{"formula": "wurtz-stannite GaCd₂AgS₄", "xc": "DD-RSH-CAM with spin-orbit coupling", "theoretical band gap [eV]": 2.81, "observed": "optical gap 2.15 eV (orthorhombic, 300 K)"}
{"formula": "CrBe₂F₆", "sg": "C2/c, no. 15", "xc": "r2SCAN+rVV10", "D_calc [g/cm3]": 2.96, "energy above the convex hull of competing phases [meV per atom]": 50, "atomization energy per atom [eV atom⁻¹]": 5.10}
{"formula": "Y2NbBe4S", "sg": "P3m1", "xc": "DFT-r2SCAN", "D_calc [g/cm3]": 4.19, "energy above the convex hull of competing phases [meV per atom]": 287, "atomization energy per atom [eV atom⁻¹]": 4.55, "density of states at the Fermi level [per eV per atom]": 0.38}
{"formula": "MgBaSbF", "sg": "P4/nmm, no. 129", "xc": "DFT-HSE06", "theoretical Eg (direct) [eV]": 1.75}